Si (space group Fd$\bar{3}$m), recoiling Si atom, single 14.3 eV recoil along [0.84 -0.49 -1] in a 144-atom cell at 0 K, 4-fold Si coordination, launched 15° from the vector to a bonded neighbour, initial line of flight passing 0.6 Å from the Si atom 2.3 Å ahead | r²SCAN molecular dynamics | PKA kinetic energy at t = 3.43 fs 13.28 eV | PKA kinetic energy at t = 5.83 fs 10.95 eV | PKA kinetic energy at t = 8.54 fs 6.89 eV | PKA kinetic energy at t = 12.2 fs 2.57 eV | PKA kinetic energy at t = 17.53 fs 1.68 eV | PKA kinetic energy at t = 25.08 fs 1.54 eV
AlN (space group P6$_3$mc), recoiling N atom, hexagonal wurtzite lattice, struck atom bound to 4 aluminum atoms, cell of 192 atoms at 0 K, a single 22.6 eV recoil in the [0.45 -1 0.55 0.56] direction, 32° from heading straight for a bonded atom, initial line of flight missing the aluminum atom 1.6 Å ahead by 1.0 Å | r²SCAN molecular dynamics | PKA kinetic energy at t = 293.5 fs 0.03 eV
SiC (space group P63mc), recoiling C atom, 4H polytype, on one of the polytype's inequivalent sites, bonded to 4 Si, 192-atom cell at 0 K, kicked about 3° off [11-20], 36° from pointing at a bonded neighbour, on a line that passes 0.2 Å from the C atom 3.1 Å ahead, one trajectory after a recoil of 20.6 eV | r²SCAN molecular dynamics | PKA kinetic energy at t = 2.47 fs 17.96 eV | PKA kinetic energy at t = 3.72 fs 14.79 eV | PKA kinetic energy at t = 5.03 fs 11.52 eV | PKA kinetic energy at t = 7.22 fs 9.61 eV | PKA kinetic energy at t = 10.72 fs 8.18 eV | PKA kinetic energy at t = 16.62 fs 3.39 eV
SiGe (space group F-43m), recoiling Si atom, bonded to 4 Ge, 144-atom cell at 0 K, kicked about 3° off [100], 53° from pointing at a bonded neighbour, on a line that passes 1.8 Å from the Ge atom 4.2 Å ahead, one trajectory after a recoil of 18.8 eV | r²SCAN molecular dynamics | PKA kinetic energy at t = 3.99 fs 17.55 eV | PKA kinetic energy at t = 5.01 fs 16.91 eV | PKA kinetic energy at t = 8.22 fs 14.63 eV | PKA kinetic energy at t = 11.67 fs 12.56 eV | PKA kinetic energy at t = 16.65 fs 11.34 eV | PKA kinetic energy at t = 24.25 fs 11.50 eV
MgO (space group Fm-3m), recoiling Mg atom, bonded to 6 O, 184-atom cell at 0 K, kicked about 3° off [110], 43° from pointing at a bonded neighbour, on a line that passes 0.1 Å from the Mg atom 3.0 Å ahead, one trajectory after a recoil of 35.7 eV | r²SCAN molecular dynamics | PKA kinetic energy at t = 34.86 fs 0.21 eV | PKA kinetic energy at t = 52.02 fs 0.11 eV
C (space group Fd$\bar{3}$m), recoiling C atom, single 46.9 eV recoil along [0.69 1 -0.38] in a 184-atom cell at 0 K, 4-fold C coordination, launched 54° from the vector to a bonded neighbour, initial line of flight passing 0.8 Å from the C atom 4.3 Å ahead | r²SCAN molecular dynamics | PKA kinetic energy at t = 2.46 fs 39.89 eV | PKA kinetic energy at t = 3.31 fs 36.45 eV | PKA kinetic energy at t = 5.11 fs 30.08 eV | PKA kinetic energy at t = 7.08 fs 22.31 eV | PKA kinetic energy at t = 10.61 fs 10.84 eV | PKA kinetic energy at t = 16.54 fs 5.19 eV
HfO2, recoiling O atom, monoclinic baddeleyite structure, axes a < b < c, β = 99°, bonded to 4 Hf, 192-atom cell at 0 K, kicked about 3° off [-100], 43° from pointing at a bonded neighbour, on a line that passes 1.2 Å from the O atom 2.2 Å ahead, one trajectory after a recoil of 20.6 eV | r²SCAN molecular dynamics (remark: may be off, as a trajectory didn't conserve energy well) | PKA kinetic energy at t = 27.9 fs 3.07 eV | PKA kinetic energy at t = 43.04 fs 0.13 eV | PKA kinetic energy at t = 62.96 fs 0.37 eV | PKA kinetic energy at t = 92.31 fs 0.62 eV | PKA kinetic energy at t = 140.56 fs 0.25 eV | PKA kinetic energy at t = 208.06 fs 0.01 eV
Si3N4, recoiling N atom, β-Si3N4 structure, on a threefold axis, bonded to 3 Si, 182-atom cell at 0 K, kicked about 3° off [11-20], 22° from pointing at a bonded neighbour, on a line that passes 0.2 Å from the N atom 4.8 Å ahead, one trajectory after a recoil of 32.6 eV | r²SCAN molecular dynamics | PKA kinetic energy at t = 2.66 fs 23.59 eV | PKA kinetic energy at t = 3.75 fs 14.62 eV | PKA kinetic energy at t = 5.65 fs 8.92 eV | PKA kinetic energy at t = 8.23 fs 11.42 eV | PKA kinetic energy at t = 11.82 fs 8.28 eV | PKA kinetic energy at t = 18.07 fs 5.91 eV
Ge (space group Fd$\bar{3}$m), recoiling Ge atom, single 20.6 eV recoil along [-1 0.19 0] in a 144-atom cell at 0 K, 4-fold Ge coordination, launched 47° from the vector to a bonded neighbour, initial line of flight passing 1.5 Å from the Ge atom 4.5 Å ahead | r²SCAN molecular dynamics | PKA kinetic energy at t = 663.52 fs 0.10 eV
Al$_2$O$_3$, recoiling Al atom, corundum lattice, primary knock-on atom with 6 bonds to O, 190-atom simulation cell at 0 K, initial velocity roughly 3° off one bond, towards the bond partner, 3° from the direction of a bonded neighbour and 115° to the c axis, impact parameter 0.1 Å for the O atom 1.9 Å ahead, one run at a recoil energy of 39.1 eV | r²SCAN molecular dynamics | PKA kinetic energy at t = 35.59 fs 1.01 eV | PKA kinetic energy at t = 55.88 fs 1.09 eV | PKA kinetic energy at t = 82.46 fs 0.09 eV | PKA kinetic energy at t = 123.1 fs 0.02 eV | PKA kinetic energy at t = 182.82 fs 0.04 eV
GaAs (space group F$\bar{4}$3m), recoiling As atom, E$_{recoil}$ = 14.3 eV, single run, T = 0 K, N = 144 atoms, CN = 4 (Ga), PKA direction [0.75 0.4 1], 54° off the PKA→Ga bond vector, impact parameter b = 1.3 Å to As 3.8 Å ahead | r²SCAN molecular dynamics | PKA kinetic energy at t = 679.82 fs 0.08 eV
Si$_2$N$_2$O, recoiling N atom, sinoite phase, lattice parameters c < b < a, knock-on atom bound to 3 Si, supercell of 200 atoms at 0 K, launched with 17.2 eV in the [0.34 0.45 -1] direction, 51° from head-on toward a bonded neighbour, Si atom 1.1 Å ahead and 1.3 Å off the launch line, single run | r²SCAN molecular dynamics | PKA kinetic energy at t = 2.92 fs 15.10 eV | PKA kinetic energy at t = 3.66 fs 14.10 eV | PKA kinetic energy at t = 5.16 fs 12.16 eV | PKA kinetic energy at t = 7.58 fs 10.01 eV | PKA kinetic energy at t = 12.23 fs 6.03 eV | PKA kinetic energy at t = 18.07 fs 2.83 eV
GaN (space group P6$_3$mc), recoiling Ga atom, wurtzite phase, primary knock-on atom with 4 N nearest neighbors, 192-atom simulation cell, T = 0 K, initial velocity ~3° from antiparallel to the vector to one of them, 67° from the vector to a nearest neighbor and 72° from the c-axis, aimed 1.3 Å wide of the Ga atom 4.3 Å ahead, one 24.8 eV recoil event | r²SCAN molecular dynamics | PKA kinetic energy at t = 57.14 fs 1.11 eV | PKA kinetic energy at t = 88.72 fs 0.23 eV | PKA kinetic energy at t = 130.83 fs 0.12 eV | PKA kinetic energy at t = 193.98 fs 0.17 eV | PKA kinetic energy at t = 292.22 fs 0.18 eV | PKA kinetic energy at t = 436.08 fs 0.08 eV
MoS2, recoiling S atom, 2H polytype, bonded to 3 Mo, 150-atom cell at 0 K, at r2SCAN+rVV10's lattice, kicked about 3° off [000-1], 128° from pointing at a bonded neighbour, on a line that passes 0.2 Å from the Mo atom 4.7 Å ahead, one trajectory after a recoil of 8.29 eV | r²SCAN molecular dynamics | PKA kinetic energy at t = 39.35 fs 0.66 eV | PKA kinetic energy at t = 60.58 fs 0.13 eV | PKA kinetic energy at t = 87.12 fs 0.38 eV | PKA kinetic energy at t = 134.9 fs 0.09 eV | PKA kinetic energy at t = 198.6 fs 0.02 eV | PKA kinetic energy at t = 294.15 fs 0.17 eV